DFT results

r2SCAN+rVV10 run on amorphous tungsten tellurium oxide (W/(W+Te) = 0.4) (remark: a learned potential made the glass) finished: material density = 5.992 g/cc, Young's modulus (Y) = 44.5 GPa, average cation CN = 4.68, mean nearest-neighbour bond distance = 1.929 Å, formation energy per atom = -1.62 eV atom⁻¹
r2SCAN+rVV10 run on amorphous In57Ge26Sn17 oxide (remark: a learned potential made the glass) finished: material density = 6.239 g/cc, Young's modulus (Y) = 107 GPa, average cation CN = 5.44, mean nearest-neighbour bond distance = 2.069 Å, formation energy per atom = -1.78 eV atom⁻¹
r²SCAN run on amorphous Fe62B26Ti12 (remark: a learned potential made the glass) finished: material density = 6.758 g/cc, CN_avg = 12.1, mean nearest-neighbour bond distance = 2.468 Å, formation energy per atom = -0.0825 eV atom⁻¹
r2SCAN with HSE06's shift run on amorphous Hf36Al35Zr29 oxynitride with 38% N (remark: a learned potential made the glass) finished: calculated Tauc band gap = 3.69 eV, index of refraction at 633 nm = 2.277
a learned potential run on a-Se-As-Ge (24 at.% As and 6 at.% Ge, balance Se) finished: mass density ρ_m = 4.170 g/cc, number density = 32.36 atoms/nm³, ⟨CN⟩ = 2.365
a learned potential run on amorphous silicon aluminum lanthanum oxide (Al/(Si+Al+La) = 0.24, La/(Si+Al+La) = 0.06) finished: mass density ρ_m = 2.562 g/cc, number density = 68.65 atoms/nm³, average cation coordination = 4.208
r2SCAN+rVV10 run on amorphous lanthanum hafnium aluminum zirconium oxide (Hf/(La+Hf+Al+Zr) = 0.3, Al/(La+Hf+Al+Zr) = 0.18, Zr/(La+Hf+Al+Zr) = 0.07) (remark: a learned potential made the glass) finished: material density = 6.756 g/cc, Young's modulus (Y) = 106 GPa, average cation CN = 6.23, mean nearest-neighbour bond distance = 2.270 Å, formation energy per atom = -3.68 eV atom⁻¹
r2SCAN with HSE06's shift run on amorphous Hf78Y22 oxynitride with 33% N (remark: a learned potential made the glass) finished: calculated Tauc band gap = 3.57 eV, index of refraction at 633 nm = 2.314
r2SCAN+rVV10 run on a-S-Ge-As-In (23 at.% Ge, 20 at.% As and 6 at.% In, balance S) (remark: a learned potential made the glass) finished: material density = 3.584 g/cc, Young's modulus (Y) = 24.9 GPa, CN_avg = 2.83, mean nearest-neighbour bond distance = 2.354 Å, formation energy per atom = -0.210 eV atom⁻¹
r2SCAN with HSE06's shift run on a-Se-Ge-As-S (22 at.% Ge, 9 at.% As and 7 at.% S, balance Se) (remark: a learned potential made the glass) finished: index of refraction at 1550 nm = 2.419
r2SCAN with HSE06's shift run on amorphous silicon zirconium hafnium oxide (Si0.5Zr0.3Hf0.2O2) (remark: a learned potential made the glass) finished: calculated Tauc band gap = 5.58 eV, index of refraction at 633 nm = 1.771
r²SCAN run on amorphous silicon lithium oxide (Li/(Si+Li) = 0.28) (remark: a learned potential made the glass) finished: ε(0) = 5.03
r²SCAN run on a-S-Ge-Te (27 at.% Ge and 17 at.% Te, balance S) (remark: a learned potential made the glass) finished: ε(0) = 8.29
r2SCAN+rVV10 run on a-SiTe (remark: a learned potential made the glass) finished: material density = 4.091 g/cc, Young's modulus (Y) = 28.8 GPa, CN_avg = 3.02, mean nearest-neighbour bond distance = 2.486 Å, formation energy per atom = 0.0681 eV atom⁻¹
r2SCAN with HSE06's shift run on a-AsS (remark: a learned potential made the glass) finished: index of refraction at 1550 nm = 2.603
r2SCAN with HSE06's shift run on a-Se-Ge-As (38 at.% Ge and 14 at.% As, balance Se) (remark: a learned potential made the glass) finished: index of refraction at 1550 nm = 3.286
r2SCAN with HSE06's shift run on amorphous Sb38In20Te27Se15 (remark: a learned potential made the glass; this method failed a lab check: Tauc gap, between like materials) finished: calculated Tauc band gap = 0.290 eV
r²SCAN run on amorphous zirconium hafnium aluminum oxide (Hf/(Zr+Hf+Al) = 0.23, Al/(Zr+Hf+Al) = 0.16) (remark: a learned potential made the glass) finished: ε(0) = 20.6
HSE06 run on a-Se-Si (15 at.% Si, balance Se) (remark: a learned potential made the glass) finished: calculated electronic gap not counting tail states = 2.47 eV
r2SCAN+rVV10 run on a-Hf-Zr-La-O-N (cation ratio Hf:Zr:La = 65:26:9, N/(N+O) = 0.15) (remark: a learned potential made the glass) finished: material density = 8.219 g/cc, Young's modulus (Y) = 142 GPa, average cation CN = 6.34, mean nearest-neighbour bond distance = 2.169 Å, formation energy per atom = -3.40 eV atom⁻¹
r2SCAN with HSE06's shift run on amorphous tantalum titanium strontium oxide (Ti/(Ta+Ti+Sr) = 0.25, Sr/(Ta+Ti+Sr) = 0.08) (remark: a learned potential made the glass) finished: calculated Tauc band gap = 4.41 eV, index of refraction at 633 nm = 2.129
r2SCAN+rVV10 run on amorphous Zn65Sn15In13Ga7 oxide (remark: a learned potential made the glass) finished: material density = 6.074 g/cc, Young's modulus (Y) = 113 GPa, average cation CN = 4.76, mean nearest-neighbour bond distance = 2.027 Å, formation energy per atom = -1.67 eV atom⁻¹
r2SCAN+rVV10 run on a-SiZrON (34.1 at.% Si, 2.2 at.% Zr, 45.9 at.% O and 17.8 at.% N) (remark: a learned potential made the glass) finished: material density = 2.689 g/cc, Young's modulus (Y) = 109 GPa, average cation CN = 4.05, mean nearest-neighbour bond distance = 1.693 Å, formation energy per atom = -2.37 eV atom⁻¹
r²SCAN run on a-SiAlLaON (24.8 at.% Si, 9.9 at.% Al, 6.6 at.% La, 27.6 at.% O and 31.1 at.% N) (remark: a learned potential made the glass) finished: ε(0) = 11.4
r2SCAN with HSE06's shift run on a-Se-Ge-As (28 at.% Ge and 23 at.% As, balance Se) (remark: a learned potential made the glass; this method failed a lab check: Tauc gap, between like materials) finished: calculated Tauc band gap = 1.41 eV
r²SCAN run on amorphous Al62Si21Ti17 oxide (remark: a learned potential made the glass) finished: ε(0) = 9.14
r2SCAN with HSE06's shift run on a-As-Se-Ga (38 at.% Se and 14 at.% Ga, balance As) (remark: a learned potential made the glass) finished: index of refraction at 1550 nm = 3.209
r2SCAN with HSE06's shift run on a-Te-Sb-Ge (25 at.% Sb and 5 at.% Ge, balance Te) (remark: a learned potential made the glass; this method failed a lab check: Tauc gap, between like materials) finished: calculated Tauc band gap = 0.543 eV
r²SCAN run on amorphous Co-B alloy (17 at.% B, balance Co) (remark: a learned potential made the glass) finished: material density = 8.483 g/cc, CN_avg = 12.2, mean nearest-neighbour bond distance = 2.418 Å, formation energy per atom = 0.0514 eV atom⁻¹
r2SCAN with HSE06's shift run on amorphous silicon yttrium aluminum oxide (Y/(Si+Y+Al) = 0.32, Al/(Si+Y+Al) = 0.18) (remark: a learned potential made the glass) finished: calculated Tauc band gap = 6.40 eV, index of refraction at 633 nm = 1.692
r2SCAN with HSE06's shift run on a-Se-Ge-Te (30 at.% Ge and 19 at.% Te, balance Se) (remark: a learned potential made the glass; this method failed a lab check: Tauc gap, between like materials) finished: calculated Tauc band gap = 1.23 eV
r²SCAN run on a-S-Ge (35 at.% Ge, balance S) (remark: a learned potential made the glass) finished: ε(0) = 6.98